Computed values

[ωB97M-V//r2SCAN+rVV10] hydroxylated m-HfO₂ (001) surface, bridging OH density 7.6 nm⁻², etch step *Hf + *OH + HF(g) + NH3(g) → *Hf-F + H2O(g) + NH3(g) (HF turning OH into H2O, with NH3 as the proton's relay), 1.06 nm² cell (remark: not checked against measurements; a barrierless path may exist; a better way to the gas may need less; a higher saddle may lie on the way; the saddle covers only a later part of the step): overall barrier (largest rise from any state to a later one, desorption included) = 2.42 eV
[r2SCAN+rVV10] α-cristobalite SiO₂(101) with a single-silanol density of 4.9 nm⁻², band of the symmetric N-C stretch of CH2 bonded to C and N (mixed with the rock of CH3 bonded to C; C-C stretch of CH3 bonded to C; one mode per cell) at the reacting site after the step O-H* + Hf(NEt2)4 → O-Hf(NEt2)3* + HNEt2, 1.6 nm² cell (remark: not checked against measurements; the product may have lower forms): infrared intensity (per cell, field normal to the surface) = 3.2 km/mol